Calculations on Zn2Mg2SeTe3 [R3m] with MS1 yield a mh* (harmonic average over directions) of 0.302 m_e.
Calculations on rhombohedral Y2ScGaN4 [R3m] with DFT (LDA) yield a volume per atom of 12.0 Å^3/atom.
With MACE-MPA-0 (machine-learned potential), we obtain for trigonal Nb4V2Mo3 [P-3m1] a volume per atom of 16.4 Å^3/atom.
With DD-RSH-CAM, we obtain for tetragonal LiCuAl2S4 [I-4] a theoretical smallest direct gap of 4.534 eV.